crystal & space group & functional & d_min(Rb–first shell) [Å] & maximum distance from Rb to its first-shell neighbors [Å] \\
\hline
RbAlP & C2/m & HSE06 hybrid DFT & 3.194 & 3.956 \\
RbKMoCl4Br2 & C2 & r2SCAN meta-GGA & 3.503 & 3.749 \\
Rb2N2F & C2/m & r2SCAN meta-GGA & 2.815 & 3.177 \\
RbUO3Cl & P21/m & r2SCAN meta-GGA & 2.851 & 3.649 \\